formula	case	functional	remark	result
2H-MoS2	complex of a tantalum atom occupying a molybdenum lattice site and the hydrogen interstitial (Ta_Mo–H_i), 2H polytype, at the measured lattice, charge 0, atom: Mo with 1 H at 1.83 Å and 6 S at 2.39 to 2.44 Å, 1.8 Å from the defect	PBEsol ΔSCF on r2SCAN geometries	such values missed their lab check, which had only other elements	ΔBE(Mo 3d) vs. defect-free bulk 0.29 eV
2H-WSe2	complex of a molybdenum atom occupying a tungsten lattice site and the hydrogen interstitial (Mo_W–H_i), 2H polytype, at the measured lattice, charge +1, atom: Mo with 6 Se at 2.52 to 2.53 Å, part of the defect	HSE06 ΔSCF on r2SCAN geometries	such values missed their lab check, which had only other elements	Mo 3d core-level shift with respect to Mo_W in the 0 charge state 0.36 eV